First-principles data

rhombohedral Bi (space group R-3m) by PBEsol => lattice constant a 4.524 Å, lattice constant c 11.63 Å, density 10.10 g/cm³, mean distance to the nearest neighbour 3.077 Å, shortest distance from Bi to its first shell of neighbours 3.077 Å, longest distance from Bi to its first shell of neighbours 3.446 Å; vs lab value: a = 4.546, c = 11.86 Å (hex), density = 9.808 g/cm³ (α)
Zr4Nb2C3N3 (space group P-3m1), uniaxial strain ∥ [11-20]: +1.2% by PBEsol => lattice constant a 3.217 Å, lattice constant c 15.70 Å, density 7.366 g/cm³, mean distance to the nearest neighbour 2.255 Å, shortest distance from C to its first shell of neighbours 2.213 Å, longest distance from C to its first shell of neighbours 2.293 Å
hexagonal BaCoO3, (0001) biaxial strain, ε = +1% by PBEsol => lattice constant a 5.671 Å, lattice constant c 4.708 Å, density 6.186 g/cm³, mean distance to the nearest neighbour 2.068 Å, shortest distance from Ba to its first shell of neighbours 2.841 Å, longest distance from Ba to its first shell of neighbours 2.973 Å; vs lab value: unstrained BaCoO3 (BaNiO3 type, P63/mmc): density = 6.1 g/cm³; unstrained BaCoO3 (hexagonal, P63/mmc): a = 5.652, c = 4.763 Å
Cu3Al5 (space group Pm), uniaxial strain ∥ [100]: +2% by PBE => lattice constant a 4.671 Å, lattice constant b 2.777 Å, lattice constant c 9.148 Å, density 4.632 g/cm³, mean distance to the nearest neighbour 2.640 Å, shortest distance from Al to its first shell of neighbours 2.564 Å